PBE run on silicon carbide in Cm, No. 8 finished: electronic DOS in a window of about ±0.2 eV centered on the Fermi energy = 0.170 states/eV per atom
PBE run on GeHfN2 in R-3m, No. 166 finished: bulk modulus K = 159 GPa
MACE-MPA-0 (machine-learned potential) run on Hf4Zr3N7 in R-3m, -1% uniaxial strain along [0001] finished: volume per atom = 12 A^3/atom
rev-vdW-DF2 run on ScGe2SbTe5 in P3m1, No. 156, -1.5% biaxial strain in the (0001) plane (remark: doubtful) finished: conduction-band effective mass = 0.62 m0
PBE0@PBE run on AlGa2PAs2 in P3m1, No. 156 finished: calculated smallest valence-to-conduction band gap at the same k-point = 2.238 eV
PBEsol run on AlGa2In2P5 in R3m, No. 160 finished: volume per atom = 22 A^3/atom
GFN1-xTB (tight binding) run on tsumoite (bismuth monotelluride), -1.5% biaxial strain in the (0001) plane finished: energy difference ΔE with respect to the unstrained lattice = 2.200 meV per atom, ⟨σ∥⟩ (tension positive) = -0.731 GPa
PBEsol run on Ga2Sc2YN5 in R3m, No. 160 finished: volume per atom = 11 A^3/atom
r2SCAN run on CeTh2O6 in Immm, No. 71 finished: volume per atom = 14 A^3/atom
PBE run on Zr4S7Se in R3m finished: theoretical density = 3.804 g/cc, average nearest-neighbour interatomic distance = 2.585 Å, a-axis length = 7.470 Å, lattice parameter c = 18.11 Å, Zr-site bond length averaged over the 6 nearest neighbours = 2.593 Å
PBEsol run on MnNi in P4/mmm, No. 123 finished: magnetization M = 0.0 Bohr magnetons per atom
SevenNet-l3i5 (machine-learned potential) run on NbBiCa2O6 in Pmm2, No. 25 finished: volume per atom = 17 A^3/atom
r2SCAN run on TaZrCSi in R3m, No. 160 finished: ΔHf = -0.6 eV atom⁻¹
PBEsol run on In3AlAs4 in P-43m, No. 215 finished: ΔHf = -0.2 eV atom⁻¹
PBE+D2 run on Mg4N in Pm-3m, No. 221 finished: lowest Γ-point phonon frequency excluding acoustic modes (imaginary reported as negative) = 228.8 cm-1
optB88-vdW run on WC-type tantalum arsenide, +3% biaxial strain in the (0001) plane, other dimensions held finished: electronic DOS in a window of about ±0.2 eV centered on the Fermi energy = 0.177 states/eV per atom, Fermi velocity averaged over the Fermi surface = 3.527 10⁵ m/s, energy difference ΔE with respect to the unstrained lattice = 31.37 meV per atom, ⟨σ∥⟩ (tension positive) = 8.756 GPa